Compound & Symmetry & System & Theory & Remark & E$_{b}$ ((N$_{\mathrm{O}}$–Zn$_{\mathrm{Ga}}$)$^{+}$ from N$_{\mathrm{O}}^{2+}$ + Zn$_{\mathrm{Ga}}^{-}$, positive = bound) [eV] \\
\hline
beta-Ga2O3 & C2/m & N on O's site next to Zn on Ga's site & PBE0 & N_O–Zn_Ga(+1) is lower with its parts further apart; N_O–Zn_Ga(+1) has rearranged away from the named sites; the host may rearrange around N_O–Zn_Ga(+1) & 1.03 \\